DFT results

crystal  space group  theory  result
FrF5  C2/c  r2SCAN shifted to the HSE06 gap  589 nm refractive index along an indicatrix axis inclined at 12° to a 1.45; RI at 589 nm (along b) 1.77; RI at 589 nm (30° from the c axis) 3.48
CsSrSmCl₆  No. 163  r2SCAN+rVV10  average volume per atom 36.9 Å³/atom